Calculated properties

| formula | symmetry | case | method | result |
|---|---|---|---|---|
| BaRh₂In | P6₃/mmc | (10-10) face, t_film = 8.0 Å | HSE06 | electronic DOS in a window of about ±0.2 eV centered on the Fermi energy 0.501 states/eV per atom |
| BaBi₂O₆ | Fddd | - | GGA-PBEsol | ΔE_f -1.41 eV/atom |
| Sr₂YS₃ | P-3m1 | - | SevenNet-0 (machine-learned potential) | mean atomic volume 25.3 Å3/atom |
| FeIr₃ | Pm-3m | Sb_{Fe}, site fraction 1/8 | PBEsol+DMFT | largest persistent d-electron local moment in the paramagnet 1.688 μB; largest instantaneous d-electron local moment 2.361 μB |